Simulation summary

Within r2SCAN, tetragonal Al4 Au1 Ni1 (I4₁/amd, No. 141) is found to have a bandwidth of hyperbolic dispersion of 0.00 eV, a C*_ab of 29, a lightness L* of 72, a CIE a* of 27, a b* (yellowness/blueness) of 8 and a minimum plasma energy over polarizations of 7.11 eV.